First-principles data

monoclinic HfO2 (space group P21/c), S on O's site next to a vacancy of Hf, charge -1, spin 1/2, on the O site with 3 Hf at a mean 2.08 Å, about C1 symmetry, nucleus: Hf with 6 O at 1.96 to 2.24 Å and 1 S at 2.77 Å, 2.77 Å from the atom with the most spin by HSE06 (remark: this charge is never the stable one; the isotropic part lacks core polarization) → ¹⁷⁷Hf HFC principal value A$_{ii}$ (lowest in magnitude) 3.06 MHz, ¹⁷⁷Hf principal hyperfine coupling constant (middle by magnitude) 3.92 MHz, hafnium-177 hyperfine interaction tensor eigenvalue farthest from zero 5.12 MHz